Computed values

Calculations on InPCl6 (#149) with vdW-DF-cx yield a hole effective mass (harmonic mean over directions) of 1.740 mₑ, a shear modulus (VRH average) of 7.52 GPa, a Hill-averaged Young's modulus of 19.15 GPa, a C11 of 42.35 GPa and a C12 of 14.36 GPa.

With r2SCAN+rVV10, we obtain for MgSi2O5 (Cmcm) a hole effective mass (harmonic mean over directions) of 2.750 mₑ.

With DFT (r2SCAN), we obtain for ordered Na0.5Li0.5GaTe2 (#82) a hole effective mass (harmonic mean over directions) of 0.435 mₑ.

Calculations on Na3Bi2SbTe6 (#12) with DFT (PBEsol) (remark: doubtful: it relaxed to a cell whose proportions differ from the given one's by over 8%) yield a hole effective mass (harmonic mean over directions) of 0.794 mₑ, a shear modulus (VRH average) of 17.05 GPa, a Hill-averaged Young's modulus of 43.03 GPa, a highest Gamma-point phonon wavenumber of the calculated cell of 150.2 cm-1, an energy relative to the composition-weighted average of NaBiTe2 and NaSbTe2 in their R-3m forms of 0.572 meV/atom and a Voigt-Reuss-Hill Poisson ratio ν_VRH of 0.262.